Q: What does RPBE ΔSCF on r²SCAN+rVV10 geometries give for a surface W atom (bonded to 10 W, and to C of the adsorbate; level with the adsorbate-free surface's top heavy atom; one of 4 alike) beside reacted CF3 (split into CF (on W) and 2 × F (on W)) on W(110) (clean surface) (adsorbed at a surface density of 0.88 × 10¹⁴ per cm²) (remark: its lab check passed, but had no case like this; other products may be lower)?
A: The W 4f7/2 core-level binding energy relative to EF (calibrated against one experimental peak) is 31.17 eV and the XPS chemical shift of W 4f7/2 from the substrate component is -0.23 eV.